First-principles data

r²SCAN+rVV10 gives Rh<sub>2</sub>Ba<sub>6</sub>AsI<sub>3</sub> (#12) a volume of 38.4 Å³/atom.
DFT-r2SCAN gives Ta2PdPt6 (C2/m) a states at the Fermi level per eV per atom of its element (Ta 5d) of 0.54, a states at the Fermi level per eV per atom of its element (Pd 4d) of 0.33 and a states at the Fermi level per eV per atom of its element (Pt 5d) of 0.36.
DFT-r2SCAN predicts that Cu<sub>2</sub>AuAlSe<sub>4</sub> (copper gold aluminum selenide) (#121) has a mean interband ε2 from 800 to 2500 nm of 14.
DFT-r2SCAN predicts that alpha-NaAlO2 (R-3m) has a field gradient Vzz (Na) of -1.83 ×10²¹ V/m², a field gradient's asymmetry (Na) of 0.00, a quadrupole coupling size (Na) of 4.61 MHz, a highest NQR line (Na) of 2.30 MHz, a field gradient Vzz (Al) of 0.81 ×10²¹ V/m² and a field gradient's asymmetry (Al) of 0.00.
DFT-r2SCAN gives AgZn<sub>3</sub>Ga intermetallic (#63) a states at the Fermi level of 0.20 per eV per atom.
DFT-r2SCAN gives cobalt monosilicide (CoSi) (#14) an elastic constant (C44) of 145 GPa, an elastic constant (C55) of 123 GPa, an elastic constant (C66) of 162 GPa, an elastic constant (C15) of 6.7 GPa, an elastic constant (C25) of 1.6 GPa and an elastic constant (C35) of -24.6 GPa.
DFT-r2SCAN predicts that LaAu4In5 (C2/m) has an electrons per atom (filled shells, La 5d) of 2.0, a band centre from the Fermi level (filled shells, La 5d) of -2.62 eV, an electrons per atom (filled shells, La 4f) of 0.2, a band centre from the Fermi level (filled shells, La 4f) of -2.03 eV, an electrons per atom (filled shells, Au 5d) of 9.6 and a band centre from the Fermi level (filled shells, Au 5d) of -4.93 eV.
DFT-r2SCAN predicts that SmNiB<sub>4</sub> (samarium nickel boride) (#139) has an electrons per atom (filled shells, Sm 5d) of 2.0, a band centre from the Fermi level (filled shells, Sm 5d) of -3.94 eV, an electrons per atom (filled shells, Ni 3d) of 8.7, a band centre from the Fermi level (filled shells, Ni 3d) of -2.67 eV, an electrons per atom (filled shells, B 2p) of 2.5 and a band centre from the Fermi level (filled shells, B 2p) of -4.76 eV.